Calculated properties

Within hybrid DFT (HSE06), a tantalum atom occupying a hafnium lattice site complexed with the hydrogen interstitial (Ta_{Hf}–H_{i}) in ferroelectric orthorhombic hafnia (charge -1, spin 1/2, about C1 symmetry, nucleus: O with 2 Hf at 2.05 to 2.11 Å, 1 Ta at 2.06 Å and 1 H at 2.28 Å, 2.06 Å from the atom with the most spin) (remark: the electron may be partly the host's own) is found to have an isotropic ¹⁷O HFCC of -1.88 MHz, a ¹⁷O anisotropic HFCC A_aniso (A∥ = A_iso + 2A_aniso) of -6.13 MHz, a nuclear quadrupole coupling constant of ¹⁷O of 2.82 MHz, an EFG asymmetry (Vxx − Vyy)/Vzz of 0.48, a site spin magnetisation (Voronoi-cell integration) of 0.053 electrons and a p contribution to the site's PAW-sphere spin magnetisation of 0.017 electrons.

A zinc atom occupying an aluminum lattice site complexed with the copper interstitial (Zn_{Al}–Cu_{i}) in corundum (aluminum oxide) (charge +1, spin 1/2, about C1 symmetry, nucleus: O with 3 Al at 1.84 to 1.96 Å, 1 Cu at 2.09 Å and 1 Zn at 2.11 Å, 2.09 Å from the atom with the most spin) was studied in PBEsol on HSE06 geometries, where its isotropic ¹⁷O HFCC equals 3.00 MHz, its ¹⁷O anisotropic HFCC A_aniso (A∥ = A_iso + 2A_aniso) equals -0.56 MHz, its nuclear quadrupole coupling constant of ¹⁷O equals 1.48 MHz and its site spin magnetisation (Voronoi-cell integration) equals -0.004 electrons.

Within PBEsol on HSE06 geometries, a magnesium atom occupying a zirconium lattice site complexed with a nitrogen atom occupying an oxygen lattice site (Mg_{Zr}–N_{O}) in baddeleyite (zirconium dioxide) (charge 0, spin 1/2, on the O site with 3 Zr at a mean 2.09 Å, about C1 symmetry, nucleus: O with 3 Zr at 2.03 to 2.14 Å, 2.67 Å from the atom with the most spin) is found to have an isotropic ¹⁷O HFCC of -10.8 MHz, a ¹⁷O anisotropic HFCC A_aniso (A∥ = A_iso + 2A_aniso) of -6.97 MHz, a nuclear quadrupole coupling constant of ¹⁷O of -0.47 MHz and a site spin magnetisation (Voronoi-cell integration) of 0.045 electrons.

Within hybrid DFT (HSE06), Si on Hf's site next to W on Hf's site in HfZrO4 (Pc) (polar orthorhombic phase, Hf and Zr in alternate (001) planes, charge +1, spin 1/2, about C1 symmetry, nucleus: O with 1 W at 1.97 Å, 1 Hf at 2.18 Å and 1 Zr at 2.22 Å, 1.97 Å from the atom with the most spin) is found to have an isotropic ¹⁷O HFCC of 0.26 MHz, a ¹⁷O anisotropic HFCC A_aniso (A∥ = A_iso + 2A_aniso) of -8.22 MHz, a nuclear quadrupole coupling constant of ¹⁷O of 3.32 MHz, an EFG asymmetry (Vxx − Vyy)/Vzz of 0.35, a site spin magnetisation (Voronoi-cell integration) of 0.058 electrons and a p contribution to the site's PAW-sphere spin magnetisation of 0.023 electrons.